Simulation summary

an O vacancy near the interface of SiO2 on the polar faces of 4H-SiC, 1.2 Å into the amorphous SiO2 from interface 2, the C face, (000-1), of 4H-SiC against SiO2, total charge 0, reaction: Si-Si + H2O → Si-OH + H-Si by RPBE (remark: one path at one site in one model; the top is that of the reactants' approach, before the bond breaks; the bond breaks after this top; not checked against measurements) -> ETS relative to neutral site + H₂O(g) 0.07 eV